According to DFT-PBEsol, Ruddlesden-Popper Ba2SnO4 (I4/mmm) (at 3 GPa) has an energy at which optical absorption first reaches 10 per micrometre of 4.218 eV, a R(589 nm) of 14.13 %, a real refractive index (589 nm) of 2.205, an extinction coefficient κ (λ = 589 nm) of 0.000, a real refractive index (193 nm) of 2.376 and an extinction coefficient κ (λ = 193 nm) of 1.007.

At the DFT-HSE06 level, BeZn3Se2Te2 (Pmm2) shows an energy at which optical absorption first reaches 10 per micrometre of 3.371 eV, a R(589 nm) of 21.95 %, a real refractive index (589 nm) of 2.763, an extinction coefficient κ (λ = 589 nm) of 0.000, a real refractive index (193 nm) of 2.215 and an extinction coefficient κ (λ = 193 nm) of 2.778.

According to r²SCAN+rVV10, SiC2N4 (Pn-3m) (+2.4% biaxial strain in the (111) plane) has an energy at which optical absorption first reaches 10 per micrometre of 4.889 eV, a R(589 nm) of 7.062 %, a real refractive index (589 nm) of 1.724, an extinction coefficient κ (λ = 589 nm) of 0.000, a real refractive index (193 nm) of 1.723 and an extinction coefficient κ (λ = 193 nm) of 1.229.

At the MN12-SX level, Pb6S2SeTe3 (C2/m) shows an energy at which optical absorption first reaches 10 per micrometre of 2.009 eV, a R(589 nm) of 49.19 %, a real refractive index (589 nm) of 5.605, an extinction coefficient κ (λ = 589 nm) of 0.704, a real refractive index (193 nm) of 0.821 and an extinction coefficient κ (λ = 193 nm) of 1.673.

At the PBE0 level, ordered Ga0.5Al0.5P0.625As0.375 (Pmm2) (at 2 gigapascals) shows an energy at which optical absorption first reaches 10 per micrometre of 3.999 eV, a R(589 nm) of 24.14 %, a real refractive index (589 nm) of 2.932, an extinction coefficient κ (λ = 589 nm) of 0.000, a real refractive index (193 nm) of 2.375 and an extinction coefficient κ (λ = 193 nm) of 3.232.

According to DFT-HSE06, InGaB2N4 (P3m1) has an energy at which optical absorption first reaches 10 per micrometre of 4.173 eV, a R(589 nm) of 17.17 %, a real refractive index (589 nm) of 2.405, an extinction coefficient κ (λ = 589 nm) of 0.140, a real refractive index (193 nm) of 2.542 and an extinction coefficient κ (λ = 193 nm) of 0.520.

At the DFT-r2SCAN level, LaYO3 (Pm-3m) shows an energy at which optical absorption first reaches 10 per micrometre of 3.147 eV, a R(589 nm) of 16.80 %, a real refractive index (589 nm) of 2.389, an extinction coefficient κ (λ = 589 nm) of 0.000, a real refractive index (193 nm) of 1.573 and an extinction coefficient κ (λ = 193 nm) of 1.359.

According to AM05, Zr2N2Te (Immm) (+3% biaxial (001) strain at constant perpendicular cell length) has an energy at which optical absorption first reaches 10 per micrometre of 2.106 eV, a R(589 nm) of 38.83 %, a real refractive index (589 nm) of 4.253, an extinction coefficient κ (λ = 589 nm) of 0.465, a real refractive index (193 nm) of 2.069 and an extinction coefficient κ (λ = 193 nm) of 1.722.

At the SG4 level, LiAgCrO4 (I-4) shows an energy at which optical absorption first reaches 10 per micrometre of 1.846 eV, a R(589 nm) of 30.01 %, a real refractive index (589 nm) of 2.998, an extinction coefficient κ (λ = 589 nm) of 1.073, a real refractive index (193 nm) of 1.734 and an extinction coefficient κ (λ = 193 nm) of 1.010.

According to DD-r²SCANH, LiBSe2 (I-42d) has an energy at which optical absorption first reaches 10 per micrometre of 5.025 eV, a R(589 nm) of 17.45 %, a real refractive index (589 nm) of 2.435, an extinction coefficient κ (λ = 589 nm) of 0.000, a real refractive index (193 nm) of 3.111 and an extinction coefficient κ (λ = 193 nm) of 1.565.

According to DFT-HSE06, Rb2VSeCl5 (I4mm) has an energy at which optical absorption first reaches 10 per micrometre of 2.506 eV, a R(589 nm) of 16.62 %, a real refractive index (589 nm) of 2.377, an extinction coefficient κ (λ = 589 nm) of 0.009, a real refractive index (193 nm) of 1.894 and an extinction coefficient κ (λ = 193 nm) of 0.230.

According to r²SCAN+D4, Ga5H9 (I4mm) (at 2 gigapascals) has an energy at which optical absorption first reaches 10 per micrometre of 2.875 eV, a R(589 nm) of 19.95 %, a real refractive index (589 nm) of 2.614, an extinction coefficient κ (λ = 589 nm) of 0.000, a real refractive index (193 nm) of 1.497 and an extinction coefficient κ (λ = 193 nm) of 1.636.

At the DFT-r2SCAN level, Ga7N3Sb2As2 (P1) shows an energy at which optical absorption first reaches 10 per micrometre of 1.641 eV, a R(589 nm) of 40.27 %, a real refractive index (589 nm) of 4.120, an extinction coefficient κ (λ = 589 nm) of 1.173, a real refractive index (193 nm) of 1.631 and an extinction coefficient κ (λ = 193 nm) of 2.395.

According to DFT-PBEsol, CaH2 (P42/mnm) has an energy at which optical absorption first reaches 10 per micrometre of 3.629 eV, a R(589 nm) of 12.39 %, a real refractive index (589 nm) of 2.086, an extinction coefficient κ (λ = 589 nm) of 0.000, a real refractive index (193 nm) of 1.711 and an extinction coefficient κ (λ = 193 nm) of 0.980.

At the MS2 level, PbBiSe2F (P4/nmm) shows an energy at which optical absorption first reaches 10 per micrometre of 1.142 eV, a R(589 nm) of 49.20 %, a real refractive index (589 nm) of 3.332, an extinction coefficient κ (λ = 589 nm) of 2.734, a real refractive index (193 nm) of 1.125 and an extinction coefficient κ (λ = 193 nm) of 1.794.

At the DFT-PBEsol level, Bi2InO4F (C2/m) (-0.8% biaxial strain in the (001) plane) shows an energy at which optical absorption first reaches 10 per micrometre of 3.340 eV, a R(589 nm) of 21.34 %, a real refractive index (589 nm) of 2.717, an extinction coefficient κ (λ = 589 nm) of 0.001, a real refractive index (193 nm) of 2.123 and an extinction coefficient κ (λ = 193 nm) of 1.720.

According to DFT-HSE06, ordered In0.5Ga0.5Se (P42/m) has an energy at which optical absorption first reaches 10 per micrometre of 2.583 eV, a R(589 nm) of 19.04 %, a real refractive index (589 nm) of 2.548, an extinction coefficient κ (λ = 589 nm) of 0.000, a real refractive index (193 nm) of 1.788 and an extinction coefficient κ (λ = 193 nm) of 1.502.

According to HSE06+D3(BJ), As4Se2S3 (C2/c) has an energy at which optical absorption first reaches 10 per micrometre of 2.232 eV, a R(589 nm) of 32.19 %, a real refractive index (589 nm) of 3.612, a real refractive index (193 nm) of 2.068 and an extinction coefficient κ (λ = 193 nm) of 1.823.

According to DFT-HSE06, Ga4AlP2As3 (Imm2) has an energy at which optical absorption first reaches 10 per micrometre of 2.920 eV, a R(589 nm) of 29.32 %, a real refractive index (589 nm) of 3.362, a real refractive index (193 nm) of 1.895 and an extinction coefficient κ (λ = 193 nm) of 2.870.

According to TPSS, Mg3SSe2 (Immm) has an energy at which optical absorption first reaches 10 per micrometre of 4.050 eV, a R(589 nm) of 20.74 %, a real refractive index (589 nm) of 2.672, an extinction coefficient κ (λ = 589 nm) of 0.000, a real refractive index (193 nm) of 2.063 and an extinction coefficient κ (λ = 193 nm) of 2.176.

According to DFT-PBEsol, MgMoN2 (P63/mmc) has an energy at which optical absorption first reaches 10 per micrometre of 2.135 eV, a R(589 nm) of 39.78 %, a real refractive index (589 nm) of 4.375, an extinction coefficient κ (λ = 589 nm) of 0.409, a real refractive index (193 nm) of 2.486 and an extinction coefficient κ (λ = 193 nm) of 2.063.

Experimentally, ZnSiN2 (Pna21) has a refractive index of 2.205 (film, at 676.4 nm, along c, TE max guided mode, assumed to be n_z). At the DFT-r2SCAN level, orthorhombic ZnSiN2 (+3.6% shear, axes [100] and [010]) shows an energy at which optical absorption first reaches 10 per micrometre of 5.327 eV, a R(589 nm) of 14.23 %, a real refractive index (589 nm) of 2.212, an extinction coefficient κ (λ = 589 nm) of 0.000, a real refractive index (193 nm) of 2.880 and an extinction coefficient κ (λ = 193 nm) of 0.864.

Experiment gives unstrained Ag3PO4 (cubic H2_1, P-43n) a refractive index of 1.975 (at 589 nm). At the DFT-HSE06 level, body-centered cubic Ag3PO4 (+2.25% (001) biaxial strain) shows an energy at which optical absorption first reaches 10 per micrometre of 5.095 eV, a R(589 nm) of 8.578 %, a real refractive index (589 nm) of 1.828, an extinction coefficient κ (λ = 589 nm) of 0.011, a real refractive index (193 nm) of 2.140 and an extinction coefficient κ (λ = 193 nm) of 0.470.

According to DFT-PBEsol, CsK2TlCl4 (P2/m) (+0.5% biaxial strain in the (010) plane) has an energy at which optical absorption first reaches 10 per micrometre of 4.464 eV, a R(589 nm) of 8.827 %, a real refractive index (589 nm) of 1.845, an extinction coefficient κ (λ = 589 nm) of 0.000, a real refractive index (193 nm) of 1.610 and an extinction coefficient κ (λ = 193 nm) of 0.716.